DFT results

r²SCAN predicts that Pd2P2O7 (C2/c) (at 300 K) has a lattice thermal conductivity of 7.1 W m-1 K-1, a κL (isotopically pure) of 7.1 W m-1 K-1, a lattice contribution to the thermal conductivity with 100 nm grains of 4.2 W m-1 K-1, a lattice thermal diffusivity αL of 3.3 mm²/s, a constant-volume heat capacity of 2.14 MJ/(m³ K) and a mode-heat-capacity-weighted average anharmonic linewidth as a percentage of frequency of 1.4.
r²SCAN+U predicts that Sr6CoRu2O12 (C2/m) (at 600 kelvin) has a lattice thermal conductivity of 1.7 W m-1 K-1, a κL (isotopically pure) of 1.7 W m-1 K-1, a lattice contribution to the thermal conductivity with 100 nm grains of 1.5 W m-1 K-1, a lattice thermal diffusivity αL of 0.60 mm²/s, a constant-volume heat capacity of 2.85 MJ/(m³ K) and a mode-heat-capacity-weighted average anharmonic linewidth as a percentage of frequency of 7.6.